Calculations on Ga2AlAs3 (Cc) with LDA yield a calculated width of the largest electronic gap close to EF of 0.794 eV and a calculated HOMO-LUMO gap of 0.794 eV. With HSE03, we obtain for RbGd2CuS4 (Cmcm) a calculated width of the largest electronic gap close to EF of 1.602 eV, a calculated HOMO-LUMO gap of 1.602 eV and a maximum atom-resolved spin moment of 7.012 μ_B.